Simulation summary

Crystal & System & Theory & Remark & E$_{vac}$ − E$_{CBM}$ [eV] \\
\hline
ordered HfS$_{0.75}$Te$_{0.75}$Se$_{0.5}$ & two-dimensional crystal, +2% biaxial strain in its plane & WC & - & 5.1 \\
ordered SiAs$_{0.5}$P$_{0.5}$ & two-dimensional crystal, +2% biaxial strain in its plane & DFT-HSE06 & doubtful & 3.8 \\